Simulation summary

crystal & symmetry & functional & n$_{∞}$ & electronic dielectric constant & n at 589 nm & long-wavelength Δn & optical anisotropy Δn (589 nm) & Abbe number \\
\hline
C$_{2}$H$_{4}$O$_{2}$ & Pna2$_{1}$, no. 33 & r²SCAN+rVV10 shifted to the HSE06 gap & 1.52 & 2.32 & 1.54 & 0.117 & 0.123 & 68 \\
C$_{6}$H$_{6}$O$_{3}$ & P$\bar{1}$, no. 2 & r²SCAN+rVV10 shifted to the HSE06 gap & 1.78 & 3.18 & 1.84 & 0.552 & 0.636 & 18 \\
C$_{28}$H$_{34}$Cl$_{4}$Cu$_{2}$N$_{4}$O$_{2}$ & P1, no. 1 & r²SCAN+rVV10 shifted to the HSE06 gap & 1.80 & 3.24 & 1.87 & 0.403 & 0.508 & 12 \\
PdAg$_{2}$F$_{4}$ & I4/mmm, no. 139 & r²SCAN shifted to the HSE06 gap & 1.79 & 3.21 & 1.83 & 0.059 & 0.060 & 27 \\